{"formula": "bare β-Mo2N(001)", "case": "ordered monolayer of the phosphonic acid C6H7O3P (R-PO(OH)2 → RPO3H* + ½ H2, R = phenyl), 3.69 molecules per nm², 2 per cell", "xc": "optB88-vdW on rev-vdW-DF2 geometries", "remark": "this kind of calculation missed its lab check; r2SCAN+rVV10's magnetism here may be an artefact; such changes were mostly too negative; noisy by about 0.05 eV; protons moved, so the layer isn't quite the equation's product", "work function difference (coated minus uncoated) [eV]": -1.30}
{"formula": "the gas-phase protolysis GeHI3 + HI → GeI4 + H2", "xc": "PW6B95-D3(BJ)//ωB97X-D3(BJ)", "H(products) − H(reactants) at 298 K [kJ/mol]": -68.5}
{"formula": "SiGe:V (F-43m, N_V = 7.3×10²⁰ cm⁻³, 3.12% of Si sites)", "case": "ordered alloy, periodic array of neutral dopants, at the undoped r2SCAN lattice, no spin-orbit coupling", "xc": "LAK on r2SCAN geometries", "remark": "not checked against measurements; the mass is rough, as the band is strongly mixed", "band velocity renormalization v/v_undoped at the Fermi surface (corrected for Brillouin-zone folding)": 0.73}
{"formula": "amorphous In-Ga-Zn oxide (In:Ga:Zn = 3:2:1)", "case": "In atom (bonded to 6 O; 3.95 Å from the defect) at an O vacancy holding two H (charge 0; as two H on metals; the missing O was bonded to 1 In and 2 Ga; nearest metals Ga at 2.1 Å, In at 2.1 Å, Ga at 2.4 Å, Ga at 3.2 Å and In at 3.7 Å)", "xc": "r2SCAN", "remark": "such values missed their lab check, which had only other elements; a learned potential made the glass", "¹¹⁵In NMR quadrupolar coupling parameter C_Q [MHz]": 124, "EFG tensor asymmetry": 0.76}